First-principles data

We ran r2SCAN+rVV10 on BaCu2P2Se6 in No. 2 and found that its nearest neighbours (P–Se) is 2.16 Å, its nearest neighbours (Cu–Se) is 2.34 Å and its nearest neighbours (Ba–Se) is 3.28 Å. We ran r²SCAN on AuCsGa2 in No. 63 and found that its nearest neighbours (Au–Ga) is 2.63 Å and its nearest neighbours (Cs–Au) is 3.71 Å. We ran r2SCAN+rVV10 on Br2DyS2Y in No. 25 and found that its nearest neighbours (Dy–S) is 2.71 Å, its nearest neighbours (Y–S) is 2.71 Å, its nearest neighbours (Dy–Br) is 2.80 Å and its nearest neighbours (Y–Br) is 2.81 Å. We ran r2SCAN+U on F9K3MgNi2 in No. 164 and found that its nearest neighbours (Mg–F) is 1.98 Å, its nearest neighbours (Ni–F) is 2.01 Å and its nearest neighbours (K–F) is 2.81 Å.